LuRh2(111) on top of TiO2(101) [P42/mnm] / r²SCAN+rVV10 / minimum interfacial distance: 2.14 Å / dipole potential step across the interface: -0.74 eV
Fm-3m TiN(100) on Pnma SrSnO3(010) / r²SCAN+rVV10 / minimum interfacial distance: 2.13 Å / dipole potential step across the interface: -0.20 eV
Im-3m W(110) on Cmcm La3TaO7(001) / r²SCAN+rVV10 / minimum interfacial distance: 1.92 Å
BaPd(010) on top of SrIn2O4(001) / r²SCAN+rVV10 / minimum interfacial distance: 2.56 Å / dipole potential step across the interface: -1.11 eV
LaS(100) on top of Zn2SnO4(010) [spinel (110)] / r²SCAN+rVV10 / minimum interfacial distance: 2.39 Å / dipole potential step across the interface: -2.02 eV
Co2MnAl(110) on top of AlInAs2(100) [zincblende (110)] / r²SCAN+rVV10 / minimum interfacial distance: 2.39 Å / dipole potential step across the interface: 0.17 eV
Ti2AlN(10-10) on top of CaTe(100) / r²SCAN+rVV10 / minimum interfacial distance: 2.81 Å / dipole potential step across the interface: 1.03 eV
TaC(100) on top of MgF2(110) / r²SCAN+rVV10 / minimum interfacial distance: 2.25 Å / dipole potential step across the interface: 0.07 eV
PtCoO2(0001) on top of ferroelectric orthorhombic HfO2(210) / r²SCAN+rVV10 / minimum interfacial distance: 1.98 Å / dipole potential step across the interface: 0.84 eV
Ta(100) on top of AgGaS2(110) / r²SCAN+rVV10 / minimum interfacial distance: 2.43 Å / dipole potential step across the interface: -0.80 eV
YPt2(110) on top of Cs2ZrCl6(110) / r²SCAN+rVV10 / minimum interfacial distance: 2.82 Å / dipole potential step across the interface: 0.41 eV
YNi2(110) on top of AlAs(110) / r²SCAN+rVV10 / minimum interfacial distance: 2.17 Å / dipole potential step across the interface: -0.71 eV
Zr2Si(101) on top of Ge2ON2(110) / r²SCAN+rVV10 / minimum interfacial distance: 1.94 Å / dipole potential step across the interface: -1.59 eV
P63/mmc Ti(0001) on P-4m2 InGaAs2(100) [zincblende (110)] / r²SCAN+rVV10 / minimum interfacial distance: 2.44 Å / dipole potential step across the interface: 0.22 eV
Fm-3m Th(100) on P21/c Ba2Bi2O5(011) / r²SCAN+rVV10 / minimum interfacial distance: 2.05 Å / dipole potential step across the interface: 1.39 eV
NbAs2(10-1) on top of CaB2O4(101) / r²SCAN+rVV10 / minimum interfacial distance: 1.94 Å / dipole potential step across the interface: 0.83 eV